Formula  Space group  Method  Result
SnHfGeSiO8  #44  PBEsol  average nearest-neighbor distance around Ge (CN = 6) 1.930 Å
Ni2Pd4Si7Ge  #8  r2SCAN  average nearest-neighbor distance around Ge (CN = 6) 2.585 Å; average nearest-neighbor distance around Si (CN = 6) 2.482 Å
ZrGe3S2Se6  #1  rev-vdW-DF2  average nearest-neighbor distance around Ge (CN = 6) 2.607 Å
Sc6Si2GeBr6  #12  r2SCAN+D3(BJ)  average nearest-neighbor distance around Ge (CN = 6) 2.690 Å; average nearest-neighbor distance around Si (CN = 6) 2.680 Å
Ac4SiGeI4  #10  rev-vdW-DF2  average nearest-neighbor distance around Ge (CN = 6) 3.183 Å; average nearest-neighbor distance around Si (CN = 6) 3.177 Å